Simulation summary

With PBE0-D3(BJ)//ωB97X-D3(BJ), we obtain for the Pt(O<sub>2</sub>CH)⁻ (rearranged structure) + O<sub>2</sub>CH product channel of electron attachment to Pt(O<sub>2</sub>CH)<sub>2</sub> in the gas phase (remark: not checked against measurements) a thermochemical threshold energy at 0 K of 2.34 eV.
Calculations on the gas-phase dissociative ionization e⁻ + Mg(SMe)2 → Mg(SMe)⁺ + SMe + 2 e⁻ with r2SCAN-D4//ωB97X-D3(BJ) (remark: not checked against measurements) yield a thermochemical threshold energy at 0 K of 10.16 eV.
With CCSD(T)//ωB97X-D3(BJ), we obtain for the gas-phase dissociative electron attachment e⁻ + HfCl3(NHMe) → HfCl2(NHMe)⁻ + Cl (remark: not checked against measurements) a thermochemical threshold energy at 0 K of 4.25 eV.
With r2SCAN-D4//ωB97X-D3(BJ), we obtain for the gas-phase dissociative ionization e⁻ + Ru(PhEt)(cod) → Ru(PhEt) + cod⁺ + 2 e⁻ (PhEt: ethylbenzene, cod: 1,5-cyclooctadiene) (remark: not checked against measurements; the double hybrid and the other functionals disagree) a thermochemical threshold energy at 0 K of 12.15 eV.
Calculations on the gas-phase ion-pair formation e⁻ + SiClI → SiCl⁺ + I⁻ + e⁻ with ωB97M-V//ωB97X-D3(BJ) (remark: not checked against measurements) yield a thermochemical threshold energy at 0 K of 7.11 eV.
Calculations on the gas-phase DI channel e⁻ + SeOF → 2e⁻ + SeO⁺ + F with CCSD(T)//ωB97X-D3(BJ) (remark: not checked against measurements) yield a thermochemical threshold energy at 0 K of 13.27 eV.
With B2GP-PLYP-D3(BJ)//ωB97X-D3(BJ), we obtain for the gas-phase dissociative electron attachment e⁻ + InCl(OMe) → In(OMe) + Cl⁻ (remark: not checked against measurements) a thermochemical threshold energy at 0 K of -1.60 eV.
With B2GP-PLYP-D3(BJ)//ωB97X-D3(BJ), we obtain for the gas-phase dissociative ionization e⁻ + IrMe(CO) → IrMe⁺ + CO + 2 e⁻ (remark: not checked against measurements; includes a large, rough spin-orbit shift) a thermochemical threshold energy at 0 K of 10.84 eV.
With PBE0-D3(BJ)//ωB97X-D3(BJ), we obtain for the gas-phase dissociative ionization e⁻ + SiHMeCl2 → SiHCl2 + CH3⁺ + 2 e⁻ (remark: not checked against measurements) a thermochemical threshold energy at 0 K of 13.80 eV.
Calculations on the gas-phase dissociative electron attachment e⁻ + TiH3Cl → TiH3⁻ + Cl with ωB97M-V//ωB97X-D3(BJ) (remark: not checked against measurements) yield a thermochemical threshold energy at 0 K of 3.12 eV.
Calculations on the gas-phase DI channel e⁻ + IrH(PF<sub>3</sub>)<sub>4</sub> → 2e⁻ + Ir(PF<sub>3</sub>)<sub>4</sub>⁺ + H with r2SCAN-D4//ωB97X-D3(BJ) (remark: not checked against measurements) yield a thermochemical threshold energy at 0 K of 10.52 eV.
With B2GP-PLYP-D3(BJ)//ωB97X-D3(BJ), we obtain for the ionizing collision of an electron with a free CH<sub>2</sub>I<sub>2</sub> molecule producing CH<sub>2</sub>I + I⁺ + 2e (remark: this method's mean absolute error is over its lab check's limit) a thermochemical threshold energy at 0 K of 12.39 eV.
Calculations on the gas-phase ion-pair dissociation e⁻ + RhFCl2 → RhCl2⁺ + F⁻ + e⁻ with ωB97M-V//ωB97X-D3(BJ) (remark: not checked against measurements; a ground state's spin is unsure) yield a thermochemical threshold energy at 0 K of 9.73 eV.
With B2GP-PLYP-D3(BJ)//ωB97X-D3(BJ), we obtain for the gas-phase dissociative electron attachment e⁻ + CrO2Me2 → Cr(O)Me2⁻ + O (remark: not checked against measurements; the double hybrid and the other functionals disagree) a thermochemical threshold energy at 0 K of 5.01 eV.
Calculations on the gas-phase DI channel e⁻ + GeFBr<sub>3</sub> → 2e⁻ + GeFBr<sub>2</sub>⁺ + Br with ωB97M-V//ωB97X-D3(BJ) (remark: not checked against measurements) yield a thermochemical threshold energy at 0 K of 11.63 eV.
Calculations on electron ionization of gaseous W(NH<sub>2</sub>)<sub>2</sub> with neutral loss of W(NH<sub>2</sub>) to leave NH<sub>2</sub>⁺ and 2 free electrons with PBE0-D3(BJ)//ωB97X-D3(BJ) (remark: not checked against measurements; a ground state's spin is unsure) yield a thermochemical threshold energy at 0 K of 15.23 eV.